Within one-shot HSE06 on r²SCAN+rVV10 orbitals and geometries, an m-ZrO2 (-111) slab in vacuum (P21/c, 6 cation layers) (with 2 H2O taken up on each face, doped with 1 Al for Zr and 1 interstitial H per 44 Å² cell, dopants in the middle layers) (remark: not checked against measurements) is found to have an Al solution energy with α-Al2O3 and H2O as reactants and monoclinic ZrO2 as product of 1.200 eV per Al.